Simulation summary

Q: What does GGA-PBE give for ordered PbTe0.5S0.5 (P-4m2)?
A: The D_calc is 5.634 g cm⁻³, the average nearest-neighbor distance is 2.954 Å, the a-axis length is 4.946 Å, the cell parameter along the c axis is 6.917 Å and the ⟨d_NN⟩ (Pb site, 4-fold coordination) is 3.024 Å.

Task: estimate the DFT-LDA result for CdBeSeTe (Pmm2).
Answer: D_calc 5.639 g cm⁻³, average nearest-neighbor distance 2.404 Å, a-axis length 3.990 Å, cell parameter along the b axis 4.074 Å, cell parameter along the c axis 5.942 Å and ⟨d_NN⟩ (Be site, 4-fold coordination) 2.360 Å